{"formula": "rock salt magnesium oxide", "case": "lithium at the magnesium position, charge +1, spin 1, about Cs symmetry, nucleus: Li with 6 O at 1.96 to 2.31 Å, part of the defect, 2.31 Å from the atom with the most spin", "xc": "HSE06", "remark": "HSE06, which gave the structure, may spread the hole too far", "isotropic HFCC of ⁷Li [MHz]": -6.41, "dipolar HFCC A_dip of ⁷Li (A∥ = A_iso + 2A_dip) [MHz]": 0.57, "nuclear quadrupole coupling constant of lithium-7 [MHz]": -0.08, "Voronoi atomic spin population ρ [electrons]": -0.007, "l = 0 projected spin population in the atom's PAW sphere [electrons]": -0.002, "integrated p spin density inside the atomic PAW sphere [electrons]": -0.002}
{"formula": "wurtzite aluminum nitride", "case": "lithium at the aluminum position next to titanium at the aluminum position, charge -2, spin 1/2, about Cs symmetry, nucleus: Li with 4 N at 1.99 to 2.08 Å, part of the defect, 2.9 Å from the atom with the most spin", "xc": "DD-PBE0 on HSE06 geometries", "isotropic HFCC of ⁷Li [MHz]": -0.27, "dipolar HFCC A_dip of ⁷Li (A∥ = A_iso + 2A_dip) [MHz]": 1.20, "nuclear quadrupole coupling constant of lithium-7 [MHz]": -0.12, "Voronoi atomic spin population ρ [electrons]": 0.004}
{"formula": "monoclinic gallium oxide", "case": "hafnium at the gallium position next to lithium at the gallium position, charge 0, spin 1/2, on the Ga site with 6 O at a mean 2.00 Å and the Ga site with 6 O at a mean 2.00 Å, about C1 symmetry, nucleus: Li with 6 O at 1.98 to 2.15 Å, part of the defect, 2.13 Å from the atom with the most spin", "xc": "PBEsol on HSE06 geometries", "isotropic HFCC of ⁷Li [MHz]": -1.50, "dipolar HFCC A_dip of ⁷Li (A∥ = A_iso + 2A_dip) [MHz]": 1.45, "nuclear quadrupole coupling constant of lithium-7 [MHz]": 0.10, "Voronoi atomic spin population ρ [electrons]": -0.002}
{"formula": "IGZO (InGaZnO4)", "sg": "No. 10", "case": "antisite gallium on the zinc sublattice next to lithium at the zinc position, Ga and Zn ordered in rows, charge +1, spin 1/2, about C1 symmetry, nucleus: Li with 4 O at 1.92 to 2.03 Å, part of the defect, 2.01 Å from the atom with the most spin", "xc": "PBEsol on HSE06 geometries", "isotropic HFCC of ⁷Li [MHz]": -2.06, "dipolar HFCC A_dip of ⁷Li (A∥ = A_iso + 2A_dip) [MHz]": 1.57, "nuclear quadrupole coupling constant of lithium-7 [MHz]": -0.08, "Voronoi atomic spin population ρ [electrons]": -0.003}